Computed values

crystal & symmetry & system & functional & remark & formation energy E$_{f}$ [eV] \\
\hline
HfSn3S7Se & Cm & neutral Se-on-Sn antisite (next to 5 S and 1 Se), 24-atom cell, from the pure elements & PET-OMAD-S+D3(BJ) (machine-learned potential) & - & 1.95 \\
tetragonal Ti$_{2}$NbZn & #123 & neutral Zn$_{\mathrm{Ti}}$ center, 32-atom host supercell, chemical potentials taken from the elemental phases & GGA-PBEsol & - & 0.24 \\
hexagonal HfTaPd$_{6}$ & #194 & neutral V$_{\mathrm{Ta}}$ center, 48-atom host supercell, chemical potentials taken from the elemental phases & HSE06 & doubtful: it includes the strain energy of another functional's geometry & 1.29 \\
rhombohedral Ba$_{2}$PtGa & #160 & neutral V$_{\mathrm{Ga}}$ center, 28-atom host supercell, chemical potentials taken from the elemental phases & GGA-PBEsol & - & 1.25 \\
tetragonal Ir$_{4}$Ga$_{3}$Al & #123 & neutral Al$_{\mathrm{Ga}}$ center (site 1 of 2), 32-atom host supercell, chemical potentials taken from the elemental phases & MS-PBEl & doubtful: it includes the strain energy of another functional's geometry & -1.09 \\
orthorhombic CoNi$_{3}$Cu$_{4}$ & #35 & neutral V$_{\mathrm{Cu}}$ center (site 3 of 3), 32-atom host supercell, chemical potentials taken from the elemental phases & GGA-PBEsol & - & 1.61 \\
hexagonal Ba$_{3}$Ga$_{5}$ & #194 & neutral V$_{\mathrm{Ba}}$ center (18-fold site), supercell of 32 atoms, under gallium-rich conditions & r²SCAN+SOC & doubtful: it includes the strain energy of another functional's geometry & -0.14 \\
trigonal Ba$_{3}$MnGe$_{2}$O$_{8}$ & #164 & neutral V$_{\mathrm{Ba}}$ center (23-fold site), 28-atom host supercell, chemical potentials taken from the elemental phases & r²SCAN & doubtful: the cell's symmetry or starting geometry may have kept it from a lower structure & 7.46 \\
Y2ZrO5 & C2/c & neutral O vacancy (site 3 of 3), 32-atom cell, from the pure elements & MACE-MPA-0 (machine-learned potential) & - & 6.36 \\
tetragonal CrPt$_{6}$Sb & #123 & neutral V$_{\mathrm{Pt}}$ center (next to 2 Cr, 8 Pt and 2 Sb), 32-atom host supercell, chemical potentials taken from the elemental phases & PET-OMat-S (machine-learned potential) & - & 0.80 \\
monoclinic Cu$_{11}$Ga$_{3}$ & #6 & neutral V$_{\mathrm{Cu}}$ center (site 4 of 6), supercell of 28 atoms, under gallium-rich conditions & GGA-PBEsol & - & 0.74 \\
Bi5S7 & C2/m & neutral Bi vacancy (site 1 of 3), 36-atom cell, Bi-rich & BLYP & doubtful: it includes the strain energy of another functional's geometry & -1.12 \\